First-principles data

We ran DFT-PBE on Nb2ZrHfO8 (space group C222) and found that its E_f is -2.90 eV/atom.